When orthorhombic Hg₂Cd₃S₄Te in Imm2, #44 (+3% biaxial strain in the (100) plane, other dimensions held) is calculated with r²SCAN, the lowest zone-centre optic mode frequency (negative when imaginary) is 14.76 cm⁻¹.